compound	space group	system	method	remark	result	experiment
CdAg$_{2}$GeSeTe$_{3}$	Cm	-	PBEsol+D3	doubtful: it includes the strain energy of another functional's geometry	ΔH$_{f}$ -0.03 eV atom⁻¹	-
AlGaTi	I4$_{1}$/amd	point defect Nb$_{Ti}$, 1 out of 8	HSE06	-	substitution energy 0.25 eV	-
AuPdPt$_{2}$Mg$_{4}$(10$\bar{1}$0)	R$\bar{3}$m	slab thickness = 6.5 Å	PBEsol	-	surface energy per unit area 1.41 J/m²	-
ordered In$_{0.25}$Al$_{0.75}$As$_{0.375}$Sb$_{0.625}$	R3m	point defect V$_{Al}^{0}$ (site 4 of 6), relative to the pure elements, supercell of 48 atoms	SOGGA	doubtful: it includes the strain energy of another functional's geometry	formation enthalpy 3.24 eV	-
ordered Ti$_{2}$Pt$_{2}$Al$_{0.5}$In$_{0.5}$Sb	I$\bar{4}$	-	PBEsol	-	ΔH$_{f}$ -0.82 eV atom⁻¹	-
bct tin(101)	I4/mmm	slab thickness = 12.8 Å	WC	-	computed band-gap energy 0.00 eV	bulk Sn (α (gray tin)): band gap 0.0 eV
GdTe2	P4/nmm	-	r2SCAN	-	magnetic moment per atom 2.33 μB per atom	-
SrCaRhGa	R3m	(11-20) surface, 4.3 Å film	PET-OMAD-S (machine-learned potential)	-	surface energy per unit area 0.66 J/m²	-
SnSeTe	C2/m	-	TM	-	electronic DOS in a window of about ±0.2 eV centered on the Fermi energy 0.392 states/eV per atom	-
Pt4Cu5Al	P-1	-	MACE-MPA-0 (machine-learned potential)	-	bulk modulus 171 GPa	-
VWNb$_{2}$S$_{8}$	Pmm2	point defect v$_{Nb}^{0}$ (site 2 of 2), 24-atom host supercell	HSE06+D3(BJ)	doubtful: the cells may be in different spin or electronic states, so their differences needn't come from the stated change	electronic DOS in a window of about ±0.4 eV centered on the Fermi energy 0.159 states/eV per atom; net magnetic moment of the simulation cell (spin only) 2.709 μ_B	-
HfTlS$_{2}$Cl(001)	P2$_{1}$/m	slab thickness = 8.4 Å	MACE-MPA-0 (machine-learned potential)	-	surface energy per unit area 0.09 J/m²	-
CSi$_{7}$	P$\bar{4}$m2	-	SCAN	-	electronic DOS in a window of about ±0.4 eV centered on the Fermi energy 0.049 states/eV per atom	-
Sn$_{2}$InPt$_{3}$La$_{3}$	Amm2	-	MACE-MPA-0 (machine-learned potential)	-	atomic volume 24.3 Å³ per atom	-
ScHfPd6	P63/mmc	-	r2SCAN+SOC	-	electronic DOS in a window of about ±0.4 eV centered on the Fermi energy 0.433 states/eV per atom	-
SnHgCa(10$\bar{1}$0)	P6$_{3}$mc	slab thickness = 8.3 Å	r2SCAN	-	surface energy per unit area 0.96 J/m²	-
YCu3P2	C2/m	(001) surface, 6.3 Å film	HSE06	doubtful: it includes the strain energy of another functional's geometry	surface energy per unit area 0.90 J/m²	-
InV$_{4}$C$_{2}$Sb(11$\bar{2}$0)	P$\bar{6}$m2	slab thickness = 4.6 Å	r2SCAN	-	surface energy per unit area 1.96 J/m²	-
TlSe-type indium monotelluride	-	point defect I$_{Te}$, 1 out of 16	r2SCAN	-	a-axis lattice constant 8.634 Å; c 7.217 Å; average nearest-neighbor distance at the 2-coordinate dopant site 2.987 Å; volume change per atom 1.227 %	-
rubidium nickel tribromide(10$\bar{1}$0)	P6$_{3}$/mmc	slab thickness = 6.3 Å	optPBE-vdW	not the ground state	computed band-gap energy 0.80 eV	-
AuPt$_{9}$Nb$_{2}$	P4/mmm	-	r2SCAN+SOC	-	electronic DOS in a window of about ±0.4 eV centered on the Fermi energy 0.479 states/eV per atom	-
K2IrF6	P-3m1	Cs substituting for K, 1 in 6	HISS	-	net magnetic moment of the simulation cell (spin only) 3 μ_B	-
BaB6	Pm-3m	Sr substituting for Ba, 1 in 8	PBEsol0	doubtful: the cell isn't fully relaxed	computed largest E$_{g}$ near the Fermi energy 0.902 eV; computed energy gap between occupied and unoccupied states 0.902 eV	-
rubidium superoxide	-	slab model of the (100) surface, approximately 10 Å thick	PBEsol+D3(BJ)	-	vacuum work function 3.77 eV	-